Calculations on indium on the arsenic site near the HfO2/indium-terminated InAs(001) interface (1.1 Å into the InAs from interface 2, the lower cation-terminated (001) face of InAs against HfO2, at a site bonded to 4 In) with HSE06 (remark: one site in one model; a metastable level; includes a wider rearrangement of the stack; its depth differs with its charge; this method missed its lab check) yield an ε(+1/0) − E_VBM, InAs of 0.19 eV, an E_CBM(InAs) − ε(+1/0) of 0.05 eV, a (+1/0) charge transition level above the VBM of amorphous HfO2 of 2.34 eV and an EC − Et (+1/0, a-HfO2) of 3.21 eV.